{"formula": "indium(II) telluride", "sg": "P6_3/mmc, hexagonal", "xc": "PBE+D3(BJ)", "frequency of the lowest Γ-point optical mode (negative values denote imaginary frequencies) [cm⁻¹]": 12.96}
{"formula": "AlGa2As3", "sg": "P3m1, trigonal", "xc": "PET-OMAD-S (machine-learned potential)", "frequency of the lowest Γ-point optical mode (negative values denote imaginary frequencies) [cm⁻¹]": 52.96}
{"formula": "Ga3Al3As5Sb", "sg": "P3m1, trigonal", "case": "(0001) biaxial strain, ε = +2%", "xc": "r²SCAN", "frequency of the lowest Γ-point optical mode (negative values denote imaginary frequencies) [cm⁻¹]": 39.47}
{"formula": "chalcopyrite AgInS2", "sg": "I-42d", "xc": "PBE", "frequency of the lowest Γ-point optical mode (negative values denote imaginary frequencies) [cm⁻¹]": 34.70}
{"formula": "ordered HgS0.6Se0.4", "sg": "I-4m2, tetragonal", "xc": "LDA", "frequency of the lowest Γ-point optical mode (negative values denote imaginary frequencies) [cm⁻¹]": 17.05}
{"formula": "Cu2NBr", "sg": "P-4m2", "xc": "PET-OMAD-S (machine-learned potential)", "frequency of the lowest Γ-point optical mode (negative values denote imaginary frequencies) [cm⁻¹]": 71.68}
{"formula": "B3PAs2", "sg": "Imm2, orthorhombic", "case": "(100) biaxial strain, ε = +0.8%", "xc": "PBEsol", "frequency of the lowest Γ-point optical mode (negative values denote imaginary frequencies) [cm⁻¹]": 179.8}
{"formula": "cristobalite-type boron orthophosphate", "case": "(001) biaxial strain, ε = +1.5%", "xc": "PBEsol", "frequency of the lowest Γ-point optical mode (negative values denote imaginary frequencies) [cm⁻¹]": 216.9}
{"formula": "hafnium germanate", "sg": "P-4m2, tetragonal", "xc": "rev-vdW-DF2", "frequency of the lowest Γ-point optical mode (negative values denote imaginary frequencies) [cm⁻¹]": -55.23}
{"formula": "Ga4As2N3Sb3", "sg": "Cm, monoclinic", "xc": "PET-MAD-S 1.6 (machine-learned potential)", "frequency of the lowest Γ-point optical mode (negative values denote imaginary frequencies) [cm⁻¹]": -41.71}
{"formula": "IrPt", "sg": "R-3m, rhombohedral", "case": "(10-10) biaxial strain, ε = +3%", "xc": "PBEsol", "frequency of the lowest Γ-point optical mode (negative values denote imaginary frequencies) [cm⁻¹]": 94.86}
{"formula": "potassium bromoplatinite", "sg": "P4/mmm, tetragonal", "case": "(001) biaxial strain, ε = +2.4%", "xc": "r²SCAN", "frequency of the lowest Γ-point optical mode (negative values denote imaginary frequencies) [cm⁻¹]": 50.78}